r²SCAN+rVV10 predicts that Hf<sub>4</sub>S<sub>3</sub>Se<sub>3</sub>Te<sub>2</sub> (P3m1) has a formation energy of -1.51 eV per atom.
DFT-PBEsol predicts that SrMg<sub>4</sub>S<sub>3</sub>O<sub>2</sub> (Cm) has a formation energy of -1.89 eV per atom.